Simulation summary

gas-phase ligand exchange Sc(Me-amd)Cp2 + AlCl3 → Sc(Me-amd)CpCl + AlCpCl2, Me-amd: N,N'-dimethylacetamidinate; collision-limit rate theory on ωB97M-V//ωB97X-D3(BJ) (remark: not checked against measurements; no saddle was found, and the real rate may be far lower; the pair may be trapped as a complex); base-10 logarithm of an upper limit to the limiting high-pressure rate constant k<sub>∞</sub> in cm³ molecule⁻¹ s⁻¹ at 100 °C -11.2; base-10 logarithm of an upper limit to the limiting high-pressure rate constant k<sub>∞</sub> in cm³ molecule⁻¹ s⁻¹ at 200 °C -10.5; base-10 logarithm of an upper limit to the limiting high-pressure rate constant k<sub>∞</sub> in cm³ molecule⁻¹ s⁻¹ at 300 °C -10.1; base-10 logarithm of an upper limit to the limiting high-pressure rate constant k<sub>∞</sub> in cm³ molecule⁻¹ s⁻¹ at 400 °C -9.9
abstraction reaction SiH(CH<sub>3</sub>)<sub>3</sub> + Br → SiH(CH<sub>2</sub>)(CH<sub>3</sub>)<sub>2</sub> + HBr in the gas phase; collision-limit rate theory on PBE0-D3(BJ)//ωB97X-D3(BJ) (remark: no saddle was found, and the real rate may be far lower; a second search found a slower path, over a saddle); base-10 logarithm of an upper limit to the limiting high-pressure rate constant k<sub>∞</sub> in cm³ molecule⁻¹ s⁻¹ at 100 °C -14.8; base-10 logarithm of an upper limit to the limiting high-pressure rate constant k<sub>∞</sub> in cm³ molecule⁻¹ s⁻¹ at 200 °C -13.1; base-10 logarithm of an upper limit to the limiting high-pressure rate constant k<sub>∞</sub> in cm³ molecule⁻¹ s⁻¹ at 300 °C -12.1; base-10 logarithm of an upper limit to the limiting high-pressure rate constant k<sub>∞</sub> in cm³ molecule⁻¹ s⁻¹ at 400 °C -11.3
formation of Sc(SiBrF<sub>2</sub>)Br<sub>2</sub> from ScBr<sub>3</sub> and SiF<sub>2</sub> via gas-phase insertion; collision-limit rate theory on CCSD(T)//ωB97X-D3(BJ) (remark: the same calculation in ωB97M-V missed its lab check on rates; no saddle was found, and the real rate may be far lower; a species has a lower isomer; one step's saddle wasn't found in DFT; may be far slower at low pressure; the bond is only partly broken in the product); base-10 logarithm of an upper limit to the limiting high-pressure rate constant k<sub>∞</sub> in cm³ molecule⁻¹ s⁻¹ at 100 °C -9.5; base-10 logarithm of an upper limit to the limiting high-pressure rate constant k<sub>∞</sub> in cm³ molecule⁻¹ s⁻¹ at 200 °C -9.5; base-10 logarithm of an upper limit to the limiting high-pressure rate constant k<sub>∞</sub> in cm³ molecule⁻¹ s⁻¹ at 300 °C -9.4; base-10 logarithm of an upper limit to the limiting high-pressure rate constant k<sub>∞</sub> in cm³ molecule⁻¹ s⁻¹ at 400 °C -9.4
gas-phase formation of Sn(NH<sub>2</sub>)<sub>4</sub> and HCl from Sn(NH<sub>2</sub>)<sub>3</sub>Cl and NH<sub>3</sub> by protonolysis; collision-limit rate theory on PW6B95-D3(BJ)//ωB97X-D3(BJ) (remark: the same calculation in ωB97M-V missed its lab check on rates; no saddle was found, and the real rate may be far lower); base-10 logarithm of an upper limit to the limiting high-pressure rate constant k<sub>∞</sub> in cm³ molecule⁻¹ s⁻¹ at 100 °C -23.9; base-10 logarithm of an upper limit to the limiting high-pressure rate constant k<sub>∞</sub> in cm³ molecule⁻¹ s⁻¹ at 200 °C -20.8; base-10 logarithm of an upper limit to the limiting high-pressure rate constant k<sub>∞</sub> in cm³ molecule⁻¹ s⁻¹ at 300 °C -18.8; base-10 logarithm of an upper limit to the limiting high-pressure rate constant k<sub>∞</sub> in cm³ molecule⁻¹ s⁻¹ at 400 °C -17.4
the gas-phase ligand exchange CoCl2 + AlH(CH3)2 → CoHCl + Al(CH3)2Cl; collision-limit rate theory on CCSD(T)//ωB97X-D3(BJ) (remark: not checked against measurements; no saddle was found, and the real rate may be far lower; one step's saddle wasn't found in DFT; the pair may be trapped as a complex); base-10 logarithm of an upper limit to the limiting high-pressure rate constant k<sub>∞</sub> in cm³ molecule⁻¹ s⁻¹ at 100 °C -9.5; base-10 logarithm of an upper limit to the limiting high-pressure rate constant k<sub>∞</sub> in cm³ molecule⁻¹ s⁻¹ at 200 °C -9.4; base-10 logarithm of an upper limit to the limiting high-pressure rate constant k<sub>∞</sub> in cm³ molecule⁻¹ s⁻¹ at 300 °C -9.4; base-10 logarithm of an upper limit to the limiting high-pressure rate constant k<sub>∞</sub> in cm³ molecule⁻¹ s⁻¹ at 400 °C -9.3
Al(C<sub>2</sub>H<sub>5</sub>)Cl<sub>2</sub> + Zn(C<sub>2</sub>H<sub>5</sub>)<sub>2</sub> → Al(C<sub>2</sub>H<sub>5</sub>)<sub>2</sub>Cl + Zn(C<sub>2</sub>H<sub>5</sub>)Cl (gas-phase ligand exchange); collision-limit rate theory on ωB97M-V//ωB97X-D3(BJ) (remark: not checked against measurements; no saddle was found, and the real rate may be far lower); base-10 logarithm of an upper limit to the limiting high-pressure rate constant k<sub>∞</sub> in cm³ molecule⁻¹ s⁻¹ at 100 °C -9.7; base-10 logarithm of an upper limit to the limiting high-pressure rate constant k<sub>∞</sub> in cm³ molecule⁻¹ s⁻¹ at 200 °C -9.8; base-10 logarithm of an upper limit to the limiting high-pressure rate constant k<sub>∞</sub> in cm³ molecule⁻¹ s⁻¹ at 300 °C -9.8; base-10 logarithm of an upper limit to the limiting high-pressure rate constant k<sub>∞</sub> in cm³ molecule⁻¹ s⁻¹ at 400 °C -9.8
gas-phase formation of Sc(NH<sub>2</sub>)<sub>3</sub> and HCl from Sc(NH<sub>2</sub>)<sub>2</sub>Cl and NH<sub>3</sub> by protonolysis; collision-limit rate theory on ωB97M-V//ωB97X-D3(BJ) (remark: this method missed its lab check on rates; no saddle was found, and the real rate may be far lower; the pair may be trapped as a complex); base-10 logarithm of an upper limit to the limiting high-pressure rate constant k<sub>∞</sub> in cm³ molecule⁻¹ s⁻¹ at 100 °C -26.8; base-10 logarithm of an upper limit to the limiting high-pressure rate constant k<sub>∞</sub> in cm³ molecule⁻¹ s⁻¹ at 200 °C -23.1; base-10 logarithm of an upper limit to the limiting high-pressure rate constant k<sub>∞</sub> in cm³ molecule⁻¹ s⁻¹ at 300 °C -20.6; base-10 logarithm of an upper limit to the limiting high-pressure rate constant k<sub>∞</sub> in cm³ molecule⁻¹ s⁻¹ at 400 °C -18.9
the gas-phase ligand exchange NiHCl + AlH3 → NiH2 + AlH2Cl; collision-limit rate theory on ωB97M-V//ωB97X-D3(BJ) (remark: not checked against measurements; no saddle was found, and the real rate may be far lower; a ground state's spin is unsure; the pair may be trapped as a complex); base-10 logarithm of an upper limit to the limiting high-pressure rate constant k<sub>∞</sub> in cm³ molecule⁻¹ s⁻¹ at 100 °C -9.3; base-10 logarithm of an upper limit to the limiting high-pressure rate constant k<sub>∞</sub> in cm³ molecule⁻¹ s⁻¹ at 200 °C -9.3; base-10 logarithm of an upper limit to the limiting high-pressure rate constant k<sub>∞</sub> in cm³ molecule⁻¹ s⁻¹ at 300 °C -9.3; base-10 logarithm of an upper limit to the limiting high-pressure rate constant k<sub>∞</sub> in cm³ molecule⁻¹ s⁻¹ at 400 °C -9.2